Simulation summary

Sn3SiSe8 (P-3m1, No. 164)
functional: MACE-MPA-0+D3(BJ) (machine-learned potential)
Hill-averaged shear modulus GH: 16.67 GPa
Hill-averaged Young's modulus: 42.11 GPa
C11: 96.99 GPa
C12: 33.79 GPa
C13: 9.34 GPa
C33: 27.48 GPa

AgMgAuSn (F-43m)
functional: PW91
E_f: -0.2 eV/atom

LiSbO2 (Pmma, No. 51), biaxially strained by +3% in the (001) plane
functional: DFT (PBE)
mean in-plane stress (negative in compression): 4.971 GPa

W2MoReS8 (Pmm2), on the lattice of W2MoReSe8
functional: r2SCAN+rVV10
mean nearest-neighbour (NN) spacing: 2.419 Å
average distance from the S site to its 3 nearest neighbors: 2.429 Å

In2GeSiO7 (Cm, No. 8)
functional: PBE+D3
theoretical lowest direct bandgap: 2.589 eV

α-Ga2O3 (R-3c, No. 167), under uniaxial strain of +1% in the [0001] direction
functional: DFT (PBEsol)
hole effective mass (harmonic mean over directions): 1.332 m_e
elastic strain energy: 0.786 meV atom⁻¹
longitudinal stress in uniaxial tension (+) or compression (−): 2.849 GPa

zinc-blende HgO
functional: CHGNet 0.3.0 (machine-learned potential)
remark: without LO-TO splitting
maximum zone-center phonon frequency (no LO-TO splitting): 225 1/cm

HfMoO5 (I4mm, No. 107)
functional: PET-OMat-S (machine-learned potential)
volume: 19 Å³ per atom

TiWCSi (R3m)
functional: DFT (r2SCAN)
electronic DOS in a window of about ±0.2 eV centered on the Fermi energy: 0.703 states/eV per atom
average electron speed at the Fermi level: 3.885 10⁵ m/s

CdO (Fm-3m, No. 225), under uniaxial strain of +1.6% in the [110] direction
functional: PET-OMat-S (machine-learned potential)
elastic strain energy: 1.215 meV atom⁻¹
longitudinal stress in uniaxial tension (+) or compression (−): 1.786 GPa

PbTl2GeTe2, 2D slab
functional: DFT (PBE)
remark: doubtful
electronic DOS in a window of about ±0.2 eV centered on the Fermi energy: 0.049 states/eV per atom

CdSnO2 (P4mm, No. 99)
functional: PBE+D3(BJ)
remark: doubtful
c: 4.278 Å